Computed values

formula & symmetry & method & volume [Å³/atom] \\
\hline
C3 Hf2 Ti1 & P-3m1 & DFT-PBEsol & 11.5 \\